rev-vdW-DF2 predicts that GeH4 adsorbed on bare Ru(0001) (coverage 0.99 per nm², reacted: split into GeH (on Ru) and 3 × H (on Ru), 3 Ge-H bonds opened) has a shortest Ge-Ru bond length between adsorbate and surface of 2.45 Å.
rev-vdW-DF2 predicts that GeH4 adsorbed on bare RuAl(110) (coverage 1.00 per nm², reacted: split into GeH2 (on Ru) and 2 × H (on Ru), 2 Ge-H bonds opened) has a shortest Ge-Ru bond length between adsorbate and surface of 2.50 Å.